First-principles data

compound & symmetry & theory & remark & energy of mixing from Fe5Ir4 and Cr5Ir4 in the I4/mmm structure [meV/atom] \\
\hline
Cr$_{4}$FeIr$_{4}$ & Imm2 & r²SCAN & doubtful: the cell and its end members may not have kept one structure & 65.13 \\